Simulation summary

tetragonal La₂AuGa₇ intermetallic [P4mm] / r2SCAN meta-GGA / average Bader charge of La 1.52 e / average Bader charge of Au -1.33 e / average Bader charge of Ga -0.25 e
orthorhombic ScPdZn intermetallic [Cmcm] / r2SCAN meta-GGA / average Bader charge of Sc 1.59 e / average Bader charge of Pd -1.47 e / average Bader charge of Zn -0.13 e
monoclinic Ni₂Rh₆Pd intermetallic [C2/m] / r2SCAN meta-GGA / average Bader charge of Ni 0.25 e / average Bader charge of Rh -0.05 e / average Bader charge of Pd -0.18 e
tetragonal lanthanum platinum zinc germanide La₂PtZn₄Ge₃ [P4̄m2] / r2SCAN meta-GGA / average Bader charge of La 1.54 e / average Bader charge of Pt -1.24 e / average Bader charge of Zn 0.13 e / average Bader charge of Ge -0.78 e